First-principles data

Formula  Symmetry  Case  Functional  Remark  Result
atomic B on the Si-terminated MnP-type RhSi(011) surface  -  in the b < a < c setting, B surface density 1.3 atoms/nm², global-minimum site  rev-vdW-DF2  -  B vibrational frequency (lowest of three modes, frozen lattice) 244 1/cm; frequency ν of the second stiffest of the three localized B modes with the host held fixed 413 1/cm; frozen-host frequency of the hardest of the three vibrational modes of the boron atom 543 1/cm
alpha-alumina  -  substitutional magnesium on the aluminum site neighboring substitutional nitrogen on the oxygen site, defect charge -1, electron spin 1/2, point symmetry ~C1  r2SCAN on HSE06 geometries  -  total spin population on the Al atoms 0.00 electrons; total spin population on the Mg atoms 0.02 electrons; total spin population on the N atoms 0.83 electrons; total spin population on the O atoms 0.15 electrons
gas-phase protolysis transition state [In(CH3)3···(CH3)3CNH2]‡ leading to In((CH3)3CNH)(CH3)2 + CH4  -  singlet pathway  ωB97X-D3(BJ)  -  bond-forming H···C distance 1.43 angstrom; Mayer bond index for the forming H-C bond 0.51
amorphous Ga-Zn-O with Ga:Zn = 1:1  -  O atom (bonded to 2 Ga and 2 Zn; to 2 Ga and 1 Zn without the defect; 3.77 Å from the defect) at interstitial H (charge +1; as a hydroxyl; nearest metals Ga at 2.4 Å, Ga at 2.5 Å, Ga at 2.6 Å, Zn at 2.9 Å and Zn at 3.1 Å)  LAK on r2SCAN geometries  such values missed their lab check; a learned potential made the glass; includes a lasting rearrangement of the glass  C_Q(¹⁷O) 3.32 MHz
Al(CH3)3 on the Al/Ir-terminated (110) surface of IrAl at an initial F coverage of 9.8 atoms nm⁻²  -  surface cell area 1.02 nm²  optB88-vdW//rev-vdW-DF2  the same calculation in rev-vdW-DF2 missed its lab check on clean surfaces; the surface itself rearranges; the layer rearranges into a higher form than its reference, and a lower one may exist; an adsorbed state may be short-lived; it may split as it lands; the layer has a lower arrangement that the search missed; the search may have missed a lower arrangement of the layer; may include a further rebuilding of the surface  adsorption energy E_ads (negative = bound) -2.39 eV
MoN  Pnma  Ta migration by the interstitial mechanism, axes b < c < a  r²SCAN  not checked against measurements; the perfect host can distort, which makes this less sure  activation energy for migration in the [100] direction 2.50 eV; migration energy for three-dimensional diffusion 2.60 eV; highest saddle-point energy along the Ta diffusion path relative to bulk Ta 9.50 eV; relative energy of the true interstitial configuration, referenced to the most stable configuration with the atom on a host site 1.74 eV; Em for the direct interstitial mechanism, solute never residing on a host site 4.37 eV
SiOₓ glass (x = 1.75, simulated as Si40O70)  -  reaction Si-O + HBr → Si-Br + H-O of one molecule with one Si-O bond, transition state for attack on a representative 1.62 Å Si–O bond, attacked Si coordinated by 4 O, leaving O by 2 Si at 127° to that bond  r2SCAN+rVV10  the glass is a bond-switching model; the attacked bond doesn't fully break  Bader charge on the attacked Si atom 3.15 e; Bader charge q(O) of the leaving atom -1.54 e; Bader effective charge of the Br atom originating from the molecule -0.63 e; Bader charge q(H) of the transferred atom 0.64 e
amorphous In-Zn-O with In:Zn = 1:2  -  Zn atom (bonded to 4 O; 2.65 Å from the defect) at interstitial H (charge -1; as a hydroxyl; nearest metals Zn at 2.7 Å, In at 2.7 Å, Zn at 2.8 Å, Zn at 3.1 Å and Zn at 3.1 Å)  LAK on r2SCAN geometries  such values missed their lab check; a learned potential made the glass; it may ionize in a larger cell; metals trap two of the electrons, and in HSE06 such forms are almost never as stable as charge +1; includes a lasting rearrangement of the glass; the sign means little, as η is near 1  ⁶⁷Zn quadrupole coupling C_Q (eQV_zz/h) 22.8 MHz
tantalum nitride  P-6m2, No. 187  gallium diffusion via vacancies, occupying the N lattice site, associated with a missing N atom  PBEsol on r2SCAN geometries  the same calculation in r2SCAN missed its lab check; may not be converged with the cell's size  activation energy of diffusion at a fixed vacancy concentration 3.02 eV
h-boron nitride  -  antisite nitrogen on the boron sublattice neighboring a vacant boron site, at the measured lattice, charge 0, spin 1/2, about Cs symmetry, nucleus: B with 3 N at 1.40 to 1.46 Å, 2.84 Å from the atom with the most spin  HSE  in a test radical the isotropic part was over 25% off the all-electron value  isotropic ¹¹B hyperfine coupling constant -9.18 MHz; axial part b of the boron-11 hyperfine tensor (where A∥ = a + 2b) 2.65 MHz
amorphous InGaZnO4 with 6.9 OH per nm²  -  band of the rock of CH3 bonded to C (the 2nd highest in wavenumber of 4 such; one mode per cell) at the reacting site before the step O-AlMe(OiPr)* + H2O → O-Al(OH)(OiPr)* + CH4 (earlier: AlMe2(OiPr) monomer binds at O-H and loses Me as CH4), 1.2 nm² cell  r2SCAN+rVV10  not checked against measurements; one small patch, and a learned potential made the glass  integrated IR absorption intensity per cell, polarised along the surface normal 19 km/mol
rutile germanium dioxide  -  substitutional chromium on the germanium site, charge +1, spin 1/2, about D2h symmetry, nucleus: O with 3 Ge at 1.87 to 1.92 Å, 3.34 Å from the atom with the most spin, mean of 4 alike  HSE  -  smallest-magnitude principal value of the ¹⁷O hyperfine tensor -0.28 MHz; oxygen-17 hyperfine interaction tensor eigenvalue with the middle absolute value -0.65 MHz; principal component of A(¹⁷O) with the largest absolute value -1.07 MHz; core contribution to the ¹⁷O Fermi contact term -0.32 MHz
gas-phase dissociative electron attachment e⁻ + SbH(iPr)2 → SbH(iPr)⁻ + iPr  -  -  B2GP-PLYP-D3(BJ)//ωB97X-D3(BJ)  not checked against measurements  thermochemical threshold Eth(0 K) 1.03 eV
reaction Ni(acac)2* → Ni(CH3C(O)CC(CH3)O)(acac)* + H* on Al/Ni-terminated NiAl(110) precovered with 4.9 C2H5 per nm²  -  1.64 nm² cell, acac: acetylacetonate  harmonic transition-state theory on RPBE//rev-vdW-DF2  may be too fast, as any rise to the separated fragments isn't counted; the reactant is unbound in this method, so this means little  log10 of the forward rate constant in s⁻¹ at 200 °C -34.7; log10 of the forward rate constant in s⁻¹ at 300 °C -26.9; log10 of the forward rate constant in s⁻¹ at 400 °C -21.4
amorphous In-Zn oxide (In:Zn = 5:1)  -  O atom (bonded to 4 In at 2.09 to 2.34 Å), defect-free, quenched sample 3  HSE06 on r2SCAN geometries  such values missed their lab check; a learned potential made the glass  C_Q(¹⁷O) 2.67 MHz
gaseous CF3CH2CH3  -  name: 1,1,1-trifluoropropane  binary-encounter-Bethe (BEB) theory on G0W0 levels//ωB97X-D3(BJ)  not checked against measurements  electron-impact ionization rate constant (Maxwellian EEDF, Te = 2 eV) 4.3e-17 m³/s; electron-impact ionization rate constant (Maxwellian EEDF, Te = 3 eV) 6.3e-16 m³/s; electron-impact ionization rate constant (Maxwellian EEDF, Te = 5 eV) 6.6e-15 m³/s; electron-impact ionization rate constant (Maxwellian EEDF, Te = 10 eV) 4.8e-14 m³/s
orthorhombic (Pca2_1) Hf0.5Zr0.5O2(001) ferroelectric capacitor with Ti-terminated TiN(111) electrodes at zero bias  -  8 cation planes thick, ordered alloy, rock-salt TiN strained to fit the film, abrupt single-domain model, polarization counted from cubic fluorite, with 1/2 O removed and 1/2 N added for each outermost cation at its top interface, polarized toward the top interface  PBEsol with a finer k-mesh on r2SCAN+rVV10 geometries  the same calculation in HSE06 missed its lab check; the film became distorted at an interface  n-type Schottky barrier with polarisation pointing away from the interface 0.82 eV; n-type SBH (polarization into the interface) 0.42 eV; hole injection barrier at the electrode from which the polarization points away 3.20 eV; φBp at the interface where P points from the film into the electrode 3.60 eV
FSG (SiOF) with 7 at.% F (modeled as Si36F8O68)  -  reaction Si-O + H2S → Si-SH + H-O of one molecule with one Si-O bond, scission of a representative 1.62 Å bond, with 4 O around the attacked silicon and 2 Si subtending 142° at the leaving oxygen  rev-vdW-DF2 on r2SCAN+rVV10 geometries  the same calculation in r2SCAN+rVV10 missed its lab check on reaction energies; the glass is a bond-switching model  ΔE_rxn (vs. free molecule + empty glass, negative = favourable) 1.35 eV
C(111):H diamond surface, one H per top C atom  -  etch step (*C)3CH + Br(g) → (*C)3C• + HBr(g) (Br• taking H), 0.88 nm² surface cell  RPBE//r2SCAN+rVV10  not checked against measurements; the gas has taken charge in one state, which semilocal DFT tends to put too low; without the halogen atom's spin-orbit coupling  initial-state adsorption energy E_ads (negative values indicate binding) -0.80 eV
bare a-HfO2 slab  -  etch step CH3F(g) → CH3 (on 1 O) + F (on 1 Hf), with the surface's O-Hf formed, and Hf-O parted (CH3F breaking its C-F bond), 1.19 nm² surface cell  r2SCAN+rVV10  one patch of a glass that a learned potential made  Bader atomic charge of the reacting hafnium atom in the transition-state structure 2.65 e; Bader atomic charge of the reacting oxygen atom in the transition-state structure -1.30 e; Bader atomic charge of the reacting carbon atom in the transition-state structure 0.17 e; Bader atomic charge of the reacting fluorine atom in the transition-state structure -0.69 e
hexagonal wurtzite Zn0.67Mg0.33O(0001) slab between the Ni-terminated (001) surfaces of two NiAl electrodes shorted together  -  8 cation layers, ordered alloy with the minority cation in zigzag chains, CsCl-structure NiAl electrodes strained to the film's in-plane lattice, abrupt interfaces, single domain, layer 1 at the interface the polarization points away from  r2SCAN+rVV10  not checked against measurements  out-of-plane polar cation–anion displacement in cation layer 7 0.61 angstrom; out-of-plane polar cation–anion displacement in cation layer 8 0.69 angstrom
rhodium  Fm-3m, No. 225  (111) cleavage through a layer of substitutional Ti on Rh sites, Ti areal density 4.0 nm⁻², i.e. 1 per 4 in-plane primitive cells, uncharged cell, interlayer spacing 2.19 Å at the cut  r2SCAN+rVV10 on r2SCAN geometries  the same calculation in r2SCAN missed its lab check; r2SCAN probably overstates the clean faces' magnetism  change in relaxed work of separation per Ti atom (bulk-to-surface segregation energy, negative if embrittling) 0.29 eV; relative change in relaxed W_sep vs. the pure crystal 3.5 %
Cl_i near the a-HfO2/a-In3GaZn2O8 interface  -  on the amorphous In3GaZn2O8 side of interface 2 at 0.3 Å, 1 O + 1 Zn neighbours in the +1 state and 2 Hf + 1 Zn in the -1 state  r²SCAN  one site in one model; a metastable level in HSE06; the glass itself may hold the carrier; includes a wider rearrangement of the stack; the defect moves or rebonds away from this site; not converged with the cell's size; the same calculation in HSE06 missed its lab check  ε(0/-1) − E_VBM, a-In3GaZn2O8 0.10 eV
amorphous Ga-Zn-O with Ga:Zn = 2:1  -  Zn atom (neighbours O at 1.89, 2.00, 2.00 and 2.11 Å; nearest metal Ga at 3.11 Å; 5.13 Å from the defect) at an O vacancy holding one H (charge 0; as H on metal; the missing O was bonded to 3 Ga; nearest metals Ga at 2.2 Å, Ga at 2.3 Å, Ga at 2.4 Å, Ga at 2.7 Å and Zn at 3.0 Å)  HSE06 on r2SCAN geometries  a learned potential made the glass; this form is never the stable one in HSE06  s-orbital spin population in the atom's PAW sphere 0.003 electrons; np↑ − np↓ within the atomic PAW sphere 0.002 electrons; d-projected spin population within the atomic PAW sphere 0.001 electrons